Calculated properties

| Compound | System | Method | Remark | Electron-impact TICS at 10 eV [Å²] | Electron-impact TICS at 12 eV [Å²] | Electron-impact TICS at 15 eV [Å²] | Electron-impact TICS at 20 eV [Å²] | Electron-impact TICS at 30 eV [Å²] | Electron-impact TICS at 50 eV [Å²] |
|---|---|---|---|---|---|---|---|---|---|
| gaseous WF3(OH) | name: trifluoro(hydroxo)tungsten | binary-encounter-Bethe (BEB) theory on G0W0 levels//ωB97X-D3(BJ) | not checked against measurements | 0.188 | 0.503 | 0.976 | 2.68 | 5.70 | 8.65 |
| gaseous Pd(CO)2 | name: dicarbonylpalladium | binary-encounter-Bethe (BEB) theory on G0W0 levels//ωB97X-D3(BJ) | not checked against measurements | 0.385 | 1.32 | 2.59 | 4.86 | 8.50 | 11.7 |
| gaseous PPhCl2 | name: dichloro(phenyl)phosphine | binary-encounter-Bethe (BEB) theory on G0W0 levels//ωB97X-D3(BJ) | not checked against measurements | 0.141 | 1.18 | 4.03 | 9.48 | 17.1 | 23.0 |
| gaseous SbH2Me | name: dihydrido(methyl)antimony | binary-encounter-Bethe (BEB) theory on G0W0 levels//ωB97X-D3(BJ) | not checked against measurements | 0.172 | 0.747 | 2.15 | 4.48 | 7.35 | 9.04 |
| gaseous V(SiMe3)Cl3 | name: trichloro(trimethylsilyl)vanadium | binary-encounter-Bethe (BEB) theory on G0W0 levels//ωB97X-D3(BJ) | not checked against measurements | 0.136 | 0.637 | 3.81 | 10.5 | 19.2 | 25.9 |
| gaseous BMe2(StBu) | name: (tert-butanethiolato)dimethylborane | binary-encounter-Bethe (BEB) theory on G0W0 levels//ωB97X-D3(BJ) | not checked against measurements | 0.122 | 0.892 | 3.38 | 9.13 | 17.2 | 23.3 |
| gaseous AlCl(NHMe) | name: chloro(methylamido)aluminium | binary-encounter-Bethe (BEB) theory on G0W0 levels//ωB97X-D3(BJ) | not checked against measurements | 0.284 | 0.858 | 2.44 | 5.41 | 9.23 | 12.0 |
| gaseous CF2Br | name: bromodifluoromethyl radical | binary-encounter-Bethe (BEB) theory on G0W0 levels//ωB97X-D3(BJ) | not checked against measurements | 0.00336 | 0.121 | 0.852 | 2.23 | 4.63 | 6.89 |
| gaseous VCl3(OSiMe3) | name: trichloro(trimethylsiloxo)vanadium | binary-encounter-Bethe (BEB) theory on Hartree-Fock orbitals with an ωB97M-V threshold | not checked against measurements; its ionization threshold is unsure | 0.0339 | 0.107 | 1.77 | 7.39 | 15.4 | 22.3 |
| gaseous Pt(CO)2(NMe3) | name: dicarbonyl(trimethylamine)platinum | binary-encounter-Bethe (BEB) theory on G0W0 levels//ωB97X-D3(BJ) | not checked against measurements | 0.918 | 2.25 | 4.38 | 9.51 | 17.2 | 23.7 |
| gaseous SbMe2(NCO) | name: (isocyanato)dimethylantimony | binary-encounter-Bethe (BEB) theory on G0W0 levels//ωB97X-D3(BJ) | not checked against measurements | 0.149 | 0.759 | 2.18 | 5.67 | 10.6 | 14.6 |
| gaseous InCl2(OH2) | name: aquadichloroindium | binary-encounter-Bethe (BEB) theory on G0W0 levels//ωB97X-D3(BJ) | not checked against measurements | 0.135 | 0.632 | 2.63 | 5.69 | 9.72 | 13.1 |